orthorhombic GdClF<sub>2</sub> (Cmcm) / r2SCAN / volume: 16.4 Å³/atom
rhombohedral AlU<sub>3</sub>O<sub>12</sub>H<sub>6</sub> (R-3) / r2SCAN+U / formation energy: -2.46 eV/atom
HgMnS2 (I-42d) / r2SCAN+rVV10 / magnetic moment: 0.00 μB/atom
CuHgPS4 (Pna21) / DD-r2SCANH with spin-orbit coupling / excess of the least direct gap over the band gap by DD-r2SCANH: 0.00 eV
orthorhombic manganese(II) selenite (Pnma) / r2SCAN+rVV10 / density: 4.99 g/cm³ / energy above competing phases: 109 meV/atom / cohesive energy: 4.33 eV/atom
orthorhombic N<sub>4</sub>S<sub>4</sub>O<sub>3</sub> (Fmm2) / r2SCAN+D4 / density: 2.08 g/cm³ / energy above competing phases: 655 meV/atom
orthorhombic CoKRbO<sub>3</sub> (Ama2) / r2SCAN+U / density: 3.39 g/cm³ / energy above competing phases: 0 meV/atom
tetragonal GeVO<sub>4</sub> (I4<sub>1</sub>md) / r2SCAN+rVV10 / magnetic moment: 0.00 μB/atom
monoclinic FeBiSr<sub>2</sub>O<sub>6</sub> (C2/m) / r2SCAN+U / density: 6.72 g/cm³ / energy above competing phases: -13 meV/atom
orthorhombic ScSeBr (Pmmn) / HSE06 / computed band gap: 2.37 eV
CsLi3Cd2Se4 (Imm2) / r2SCAN / density: 4.44 g/cm³ / energy above competing phases: 35 meV/atom / cohesive energy: 2.94 eV/atom
Cs2AuAs (Fm-3m) / PBE / largest atomic moment: 1.47 μB / magnetisation: 0.14 T / size of the spin polarisation at Fermi level: 100 % / lead of parallel spins over the best other order: 23 meV per magnetic atom
orthorhombic chromium(III) vanadate / r2SCAN+U / shear modulus: 63 GPa / Young's modulus: 159 GPa
WO2Cl (Imm2) / r2SCAN / magnetic moment: 0.00 μB/atom
tetragonal Sr<sub>3</sub>BaSb<sub>2</sub>O (I4mm) / r2SCAN / formation energy: -1.84 eV/atom
δ-tantalum(III) nitride (Fm-3m) / HSE06 / computed band gap: 0.00 eV [experiment: band gap = 0 eV (NaCl type, a metal, no gap)]